According to r2SCAN, Y3PO3 (space group C2/m) has a largest ωLO among the polar modes of 638 cm-1.